Calculations on a neutral Pt vacancy ($\mathrm{V_{Pt}}$) (site 3 of 3) in ordered PtS$_{0.8}$Se$_{1.2}$ in P-3m1, No. 164 (supercell size: 60 atoms) with HISS yield a theoretical largest gap near E$_{F}$ of 0.305 eV and a theoretical gap between the highest occupied and lowest unoccupied levels of 0.305 eV. Calculations on a neutral O vacancy ($\mathrm{V_{O}}$) (4-fold site) in Sr$_{3}$Sc$_{2}$Cu$_{2}$O$_{5}$Se$_{2}$ in I4/mmm, No. 139 (28-atom supercell, elemental reference states) with GGA-PBEsol yield a formation enthalpy of 6.35 eV. With SG4, we obtain for the (11-20) surface plane of In$_{5}$NAs$_{3}$Sb in R3m, No. 160 (slab thickness = 4.2 Å) a theoretical energy gap of 1.48 eV. Calculations on the (110) surface plane of Mn$_{2}$CoAl in P4mm, No. 99 (slab thickness = 4.0 Å) with PBEsol+SOC yield a net magnetic moment μ of 1.97 μB per atom.